Formula & Space group & System & Method & Remark & Result \\
\hline
Lu-doped antipolar orthorhombic Pbca HfO$_2$ with 6.25% Lu on the cation sites and 1.56% charge-compensating O vacancies on the O sites & - & epitaxially strained to the (001) plane of the polar phase at 0% biaxial strain, in its own lowest-energy orientation, single Hf$_{30}$Lu$_2$O$_{63}$ SQS & HSE06 on r²SCAN+rVV10 geometries & not checked against measurements & highest occupied level relative to that of the polar Pca2_1 film, aligned at the anions -0.09 eV; conduction-band offset relative to the polar Pca21 film (anion-aligned) 0.00 eV \\
baddeleyite-type hafnium dioxide & - & Ba$_{\mathrm{Hf}}$, charge -1, spin 1/2, about C1 symmetry, nucleus: Hf with 7 O at 1.98 to 2.33 Å, 2.28 Å from the atom with the most spin & DD-PBE0 on HSE06 geometries & this charge is never the stable one; the isotropic part lacks core polarization & A$_{iso}$(¹⁷⁷Hf) -19.4 MHz; dipolar ¹⁷⁷Hf hyperfine coupling constant T (A∥ = a$_{iso}$ + 2T) -0.61 MHz \\
gas-phase dissociative electron attachment e⁻ + PMe2(SiMe3) → PMe(SiMe3)⁻ + CH3 & - & - & CCSD(T)//ωB97X-D3(BJ) & not checked against measurements & thermodynamic energy threshold E$_{thr}$ at 0 K 1.62 eV \\
reaction Si2Cl6* → 2 SiCl3* on Ni-terminated δ-Ni2Si(100) (axes b < a < c) precovered with 13.4 Si per nm² & - & 1.05 nm² of surface per periodic cell & RPBE//rev-vdW-DF2 & a lower path, on which other bonds change too, may exist; only an estimate, as no saddle converged & E$_{TS}$ relative to the gas-phase reactant 1.92 eV \\
clean α-quartz SiO$_2$(0001), reconstructed with Si–O–Si bridges & - & surface O atom (bonded to Si, and to Hf of the adsorbate; 1.5 Å above the adsorbate-free surface's top heavy atom) beside the adsorbed product of the step Hf(NEtMe)4 → Hf(NEtMe)3* + NEtMe*, coverage 0.70 × 10¹⁴ cm⁻² & r²SCAN+rVV10 & the product may have lower forms & d(O–Si) 1.68 Å; surface–adsorbate O–Hf bond length 1.94 Å \\
zincblende gallium monoarsenide & No. 216 & B$_{\mathrm{Ga}}$–O$_{\mathrm{As}}$ pair, spin-1/2 defect with charge 0 in a roughly C_3v configuration & r²SCAN on HSE06 geometries & this charge is never the stable one & total spin-up minus spin-down population of the As atoms 0.12 electrons; total spin-up minus spin-down population of the B atoms 0.60 electrons; total spin-up minus spin-down population of the Ga atoms 0.25 electrons; total spin-up minus spin-down population of the O atoms 0.03 electrons \\
the reaction Ta(NH2)I5* → TaI5* + NH2* on N-terminated ε-TaN(10-11) & - & - & optB88-vdW//rev-vdW-DF2 & the same calculation in rev-vdW-DF2 missed its lab check; the path may rise further; only an estimate, as no saddle converged; a reactant or product has no intact minimum & intrinsic activation energy of the surface step, from the adsorbed reactant 0.22 eV \\
amorphous InGaZnO$_4$ slab bearing 6.9 OH per square nanometer of surface & - & band of the O-H stretch of hydrogen-bonded OH bonded to Ga (one mode per cell) at the reacting site after the step O-H* + Si(OEt)4 → O-Si(OEt)3* + EtOH, cell covering 1.2 square nanometres & r²SCAN+rVV10 & not checked against measurements; one small patch, and a learned potential made the glass; the product may have lower forms & per-cell infrared absorption intensity for light polarized normal to the surface 42 km/mol \\
hafnium(IV) carbide (HfC) & No. 225 & Fe diffusing by the vacancy mechanism, on the Hf sublattice, in a pair with one Hf vacancy & optB86b-vdW on r²SCAN geometries & the same calculation in r2SCAN missed its lab check; a lower path may be missing & E$_a$ for diffusion at constant c$_v$ 2.85 eV \\
2H-molybdenum(IV) sulfide & - & O$_{\mathrm{S}}$–Ti$_{\mathrm{Mo}}$ pair, 2H, expt. lattice constants, q = -2, Cs defect symmetry & PBEsol & - & oxygen–titanium bond distance in the defect center 2.021 Å \\
the reaction Mo((CH3)3CN)2(N(CH3)2)2* → Mo((CH3)3CN)2(N(CH3)2)* + N(CH3)2* on Mo(110) precovered with 9.1 CO per nm² & - & 1.75 nm² cell & harmonic transition-state theory on optB88-vdW//rev-vdW-DF2 & the same calculation in rev-vdW-DF2 missed its lab check on clean surfaces' barriers; any barrier to entering the layer is left out; may be too fast, as any rise to the separated fragments isn't counted & common logarithm of the reaction probability per surface collision from the gas phase at 300 °C, layer blocking not included 0.0 \\
gaseous tetrachlorooxomolybdenum (MoOCl4) & - & Cl atom (bonded to Mo; one of 4 alike), in the isolated-molecule limit & all-electron r²SCAN ΔSCF on r²SCAN+rVV10 geometries & its lab check passed, but lacked some of these elements & Cl 2p3/2 binding energy shift relative to Cl bonded to H in gas-phase HCl -1.58 eV \\
amorphous In-Ga-Zn-O (In:Ga:Zn = 2:1:3) & - & O atom (bonded to 2 Ga and 1 Zn at 1.84 to 1.98 Å), pristine structure from quench run 3 & r²SCAN with semicore states & such values missed their lab check; a learned potential made the glass & C_Q(¹⁷O) 4.88 MHz \\
4H-carborundum & No. 186 & Be$_{\mathrm{Si}}$–Sc$_{\mathrm{Si}}$ pair, 4H polytype, charge 0, spin 1/2, on the quasi-cubic site of Si and the quasi-cubic site of Si, about C1 symmetry, nucleus: C with 1 C at 1.50 Å, 2 Si at 1.90 to 1.91 Å and 1 Be at 1.91 Å, with the most spin & HSE06 & - & ¹³C Fermi contact term a 19.4 MHz; b(¹³C) (where A∥ = a + 2b) 25.1 MHz; N↑ − N↓ in the atom's Voronoi cell 0.262 electrons; s-projected spin magnetization within the atom's PAW sphere 0.007 electrons; PAW-sphere p spin population of the atom 0.132 electrons \\
bare IrO$_2$(110) surface & - & etch step CCl4(g) → CCl3 (on 1 Ir) + Cl (on 1 Ir), where the CCl3 is held only through its Cl, with no bond from its C to the surface (CCl4 breaking its C-Cl bond), simulation cell with a 1.20 nm² cross-section parallel to the surface & r²SCAN+rVV10 & not checked against measurements; a far lower form of the product probably exists & E$_b$,rev 0.06 eV \\
bare Re(0001) substrate & - & ordered monolayer of the phosphonic acid C10H6F17O3P (R-PO(OH)2 → RPO3H* + ½ H2, R = 1H,1H,2H,2H-perfluorodecyl), Γ = 3.05 molecules nm⁻², 1/cell & rev-vdW-DF2 & this kind of calculation missed its lab check & molecular layer thickness, taken as the vertical distance from the uncoated surface's top atom to the layer's top atom, H not counted 13.6 Å \\
adsorbate-free Ru(0001) & - & surface Ru atom (bonded to H and 9 Ru; level with the adsorbate-free surface's top heavy atom; one of 4 alike) beside intact adsorbed Hf(NEt2)4, coverage 0.63 × 10¹⁴ cm⁻² & r²SCAN ΔSCF on r²SCAN+rVV10 geometries & its lab check passed, but had no case like this & Ru 3d5/2 binding energy (referenced to the Fermi level, calibrated to one measured line) 279.67 eV; Ru 3d5/2 core-level shift with respect to the substrate line -0.32 eV; Ru 3d5/2 XPS shift due to initial-state effects, measured from the substrate's own peak -0.28 eV; Ru 3d5/2 core-level shift from the substrate line (final-state part only) -0.04 eV \\
beta-trisilicon tetranitride & No. 176 & B$_{\mathrm{Si}}$–Mg$_{\mathrm{Si}}$ pair, charge 0, spin 1/2, about C1 symmetry, nucleus: N with 2 Si at 1.63 to 1.66 Å and 1 Mg at 1.95 Å, 2.63 Å from the atom with the most spin & PBEsol on HSE06 geometries & - & a$_{iso}$(¹⁴N) 4.49 MHz; ¹⁴N anisotropic hyperfine constant b (A∥ = a + 2b) 3.89 MHz; ¹⁴N nuclear quadrupole coupling constant 1.11 MHz; N↑ − N↓ in the atom's Voronoi cell 0.076 electrons \\
the reaction cyclo[C(CHCH3)CHCHCHCH]* → cyclo[C(CCH3)CHCHCHCH]* + H* on Co/Si-terminated CoSi2(110) & - & - & rev-vdW-DF2 & - & d(C–H) at the transition state for the bond being cleaved 1.89 Å; imaginary frequency of the transition state (magnitude, rigid slab) 524 cm⁻¹; Bader charge on the adsorbate in the transition state (net) -1.47 e; ZPE correction to the forward barrier -0.17 eV \\
gas-phase protolysis PtH(CH3)2Cp + H2 → PtH2(CH3)Cp + CH4 & - & - & ωB97M-V//ωB97X-D3(BJ) & this method missed its lab check on transition metals' reaction enthalpies & enthalpy change from reactants to products at 298 K -80.1 kJ/mol; Gibbs free energy of the products relative to the reactants at 100 °C and 1 bar -85.5 kJ/mol; Gibbs free energy of the products relative to the reactants at 200 °C and 1 bar -86.6 kJ/mol; Gibbs free energy of the products relative to the reactants at 300 °C and 1 bar -87.5 kJ/mol; Gibbs free energy of the products relative to the reactants at 400 °C and 1 bar -88.0 kJ/mol \\
hydrolysis of the Ge–Si bond in the SiGe cluster model GeH$_2$(SiH$_3$)-SiH$_3$ by H2O in aqueous solution & - & 6 additional explicit water molecules, pure water, direct pathway without an adduct & ωB97M-V/C-PCM//B3LYP-D4 & this method missed its lab check & G(reactant complex) − G(separated reactants) at 25 °C 30.1 kJ/mol; ΔG of the intermediate vs. separated reactants (bond broken, new group bound to the center, 25 °C) 199.0 kJ/mol; ΔG of the product complex vs. separated reactants (25 °C) 34.0 kJ/mol \\
amorphous In-Ga-Zn-O (In:Ga:Zn = 2:1:2) & - & O atom (bonded to 3 In and 1 Ga; 3.89 Å from the defect) at interstitial H (charge -1; as a hydroxyl; nearest metals Zn at 2.6 Å, In at 2.6 Å, In at 2.9 Å, In at 2.9 Å and In at 3.0 Å) & HSE06 on r²SCAN geometries & such values missed their lab check; a learned potential made the glass; it may ionize in a larger cell; metals trap two of the electrons, and in HSE06 such forms are almost never as stable as charge +1 & C_Q(¹⁷O) -3.29 MHz \\
otherwise H-covered Si(001)-2×1, with its top layer of Ge & - & reaction GeH2C4H9* → GeH3* + CH2C(CH3)2(g) (β-hydride elimination; the group's β H atom goes to the Ge atom that bore the alkyl) at the two atoms of one dimer (Ge-GeH2C4H9 and Ge-H), calculated in a cell of 2.36 square nanometers & RPBE//r²SCAN+rVV10 & not checked against measurements & energy of the separated products relative to the initial state 0.74 eV; reaction energy to the adsorbed products, before desorption 0.81 eV; desorption energy of the gas-phase product -0.07 eV \\
aqueous reaction ZrF$_3$-OSi(OH)$_3$ + F⁻ (Zr–O cleavage, Zr silicate cluster model) & - & extra explicit waters: 3, etchant: 1 M, path: new group binds to the metal first & r²SCAN-D4/SMD//B3LYP-D4 & this method missed its lab check; no saddle was found, so a constrained structure stands in for it; includes the metal's uptake of water; the metal may hold too few waters; forms with a further bridge, which can be much lower, were left out & G(TS3, Zr-O breaking) − ΣG(isolated reactants) at 25 °C -62.5 kJ/mol \\